Simulation summary

monoclinic SrMg3Al2 in C2/m by r2SCAN meta-GGA → real part of the dielectric constant at a wavelength of 633 nm -5.7, imaginary relative permittivity (2nk) at 633 nm 24
monoclinic Ca2PdZn in P2_1/m by r2SCAN meta-GGA → real part of the dielectric constant at a wavelength of 633 nm -8.8, imaginary relative permittivity (2nk) at 633 nm 13
cubic HfTiMnRu in F-43m by r2SCAN meta-GGA → real part of the dielectric constant at a wavelength of 633 nm 3.3, imaginary relative permittivity (2nk) at 633 nm 19
Ba2Pt8P in Amm2 by r2SCAN meta-GGA → real part of the dielectric constant at a wavelength of 633 nm -1.5, imaginary relative permittivity (2nk) at 633 nm 23
rhombohedral La2Pd6P in R-3m by r2SCAN meta-GGA → real part of the dielectric constant at a wavelength of 633 nm 5.0, imaginary relative permittivity (2nk) at 633 nm 15
orthorhombic Au4In3Si in Pmm2 by r2SCAN meta-GGA → real part of the dielectric constant at a wavelength of 633 nm -27, imaginary relative permittivity (2nk) at 633 nm 24
CeYCu2Si2 in P-3m1 by r2SCAN meta-GGA → real part of the dielectric constant at a wavelength of 633 nm -3.2, imaginary relative permittivity (2nk) at 633 nm 16
fluorite-type PtGa2 in Fm-3m by r2SCAN meta-GGA → real part of the dielectric constant at a wavelength of 633 nm -15, imaginary relative permittivity (2nk) at 633 nm 5.7
orthorhombic Zr3Pd2Zn4 in Cccm by r2SCAN meta-GGA → real part of the dielectric constant at a wavelength of 633 nm -11, imaginary relative permittivity (2nk) at 633 nm 28
tetragonal MgCo2Ga in P4/mmm by r2SCAN meta-GGA → real part of the dielectric constant at a wavelength of 633 nm -2.3, imaginary relative permittivity (2nk) at 633 nm 22
monoclinic Ca3La2Rh2 in C2/m by r2SCAN meta-GGA → real part of the dielectric constant at a wavelength of 633 nm -0.29, imaginary relative permittivity (2nk) at 633 nm 16
MgAg7Al4 in P-3m1 by r2SCAN meta-GGA → real part of the dielectric constant at a wavelength of 633 nm -4.9, imaginary relative permittivity (2nk) at 633 nm 25
Ti3Pd5 in Ibam by r2SCAN meta-GGA → real part of the dielectric constant at a wavelength of 633 nm 10, imaginary relative permittivity (2nk) at 633 nm 23
orthorhombic Ca2Ga5Sn in Cmcm by r2SCAN meta-GGA → real part of the dielectric constant at a wavelength of 633 nm 0.13, imaginary relative permittivity (2nk) at 633 nm 29
HfTi2Ga4 in I4/mmm by r2SCAN meta-GGA → real part of the dielectric constant at a wavelength of 633 nm 5.4, imaginary relative permittivity (2nk) at 633 nm 21
tetragonal La3In in I4/mmm by r2SCAN meta-GGA → real part of the dielectric constant at a wavelength of 633 nm -12, imaginary relative permittivity (2nk) at 633 nm 23